Calculated properties

| compound | symmetry | theory | average volume per atom [Å³ per atom] |
|---|---|---|---|
| CaYRh2In4 | Amm2 | r2SCAN meta-GGA | 22 |
| Rh2IrAu | #123 | r2SCAN meta-GGA | 15 |